First-principles data

We ran r2SCAN meta-GGA on cleavage fracture on (110) planes in cubic AlSb (aluminium antimonide) (F4̄3m, cubic) (interlayer spacing 2.18 Å at the cut, mixed Al/Sb termination on both faces) and found that its traction (at a rigid opening of 1.05 Å) is 11.7 GPa, its traction (at a rigid opening of 1.4 Å) is 8.99 GPa, its traction (at a rigid opening of 1.9 Å) is 5.11 GPa, its traction (at a rigid opening of 2.6 Å) is 1.84 GPa and its traction (at a rigid opening of 3.6 Å) is 0.40 GPa. When cleavage through a sheet of Y on Ru sites in the (0001) plane of Ru (P63/mmc) (3.95 Y per nm² or 1 per 4 primitive cells of the plane, neutral cell, cut between atomic planes 2.13 Å apart) is calculated with r2SCAN meta-GGA, the traction (at a rigid opening of 2.2 Å) is 7.23 GPa. We ran r2SCAN meta-GGA on (111) cleavage with P replacing Si atoms at the fracture plane in cubic CoSi₂ (cobalt disilicide) (Fm3̄m, cubic) (fluorite lattice, P sheet at 2.05 per nm² = 1 per 4 2D primitive cells, neutral cell, interplanar spacing at the cut 1.53 Å, Si termination on both cleaved faces) and found that its traction (at a rigid opening of 0.25 Å) is 26.7 GPa, its traction (at a rigid opening of 0.4 Å) is 29.4 GPa, its traction (at a rigid opening of 0.45 Å) is 29.2 GPa, its traction (at a rigid opening of 0.65 Å) is 26.0 GPa, its traction (at a rigid opening of 0.9 Å) is 20.0 GPa and its traction (at a rigid opening of 1.4 Å) is 6.95 GPa. We ran r2SCAN meta-GGA on cleavage on the (10-10) plane of Si (P63/mmc) (hexagonal-diamond structure, cut between atomic planes 2.21 Å apart) and found that its traction (at a rigid opening of 1.4 Å) is 11.5 GPa, its traction (at a rigid opening of 1.9 Å) is 3.82 GPa, its traction (at a rigid opening of 2.6 Å) is 1.02 GPa and its traction (at a rigid opening of 3.6 Å) is 0.18 GPa. When (111) cleavage with Ge replacing Ir atoms at the fracture plane in cubic Ir (iridium) (Fm3̄m, cubic) (3.91 Ge atoms/nm² (1 per 4 primitive surface cells), charge-neutral supercell, cleaved between atomic layers 2.22 Å apart) is calculated with r2SCAN meta-GGA, the traction (at a rigid opening of 0.25 Å) is 32.2 GPa, the traction (at a rigid opening of 0.45 Å) is 36.6 GPa, the traction (at a rigid opening of 0.65 Å) is 33.3 GPa, the traction (at a rigid opening of 0.9 Å) is 26.1 GPa, the traction (at a rigid opening of 1.4 Å) is 13.4 GPa and the traction (at a rigid opening of 2.2 Å) is 3.91 GPa. When (111) cleavage with Os replacing Rh atoms at the fracture plane in cubic Rh (elemental rhodium) (Fm3̄m, cubic) (4.0 Os atoms/nm² (1 per 4 primitive surface cells), charge-neutral supercell, cleaved between atomic layers 2.19 Å apart) is calculated with r2SCAN meta-GGA (remark: r2SCAN probably overstates the clean faces' magnetism), the traction (at a rigid opening of 0.25 Å) is 31.7 GPa, the traction (at a rigid opening of 0.45 Å) is 37.2 GPa, the traction (at a rigid opening of 0.65 Å) is 35.1 GPa, the traction (at a rigid opening of 0.9 Å) is 28.8 GPa, the traction (at a rigid opening of 1.4 Å) is 16.0 GPa and the traction (at a rigid opening of 2.2 Å) is 5.01 GPa. We ran r2SCAN meta-GGA on cleavage fracture on (101̄4) planes in hexagonal AlN (aluminium nitride) (P6₃mc, hexagonal) (wurtzite, cleaved between planes 0.38 Å apart, Al-terminated on both faces) and found that its traction (at a rigid opening of 1.4 Å) is 32.4 GPa, its traction (at a rigid opening of 1.9 Å) is 15.5 GPa, its traction (at a rigid opening of 2.6 Å) is 5.88 GPa and its traction (at a rigid opening of 3.6 Å) is 1.27 GPa. We ran r2SCAN meta-GGA on cleavage fracture on (100) planes in cubic CoSi (cobalt monosilicide) (P2₁3, cubic) (B20 prototype, cleavage between layers separated by 1.28 Å, symmetric mixed Co/Si termination) (remark: r2SCAN probably overstates the clean faces' magnetism) and found that its traction (at a rigid opening of 0.15 Å) is 21.0 GPa, its traction (at a rigid opening of 0.3 Å) is 31.5 GPa, its traction (at a rigid opening of 0.45 Å) is 34.9 GPa, its traction (at a rigid opening of 0.49 Å) is 35.1 GPa, its traction (at a rigid opening of 0.6 Å) is 34.2 GPa and its traction (at a rigid opening of 0.8 Å) is 30.0 GPa.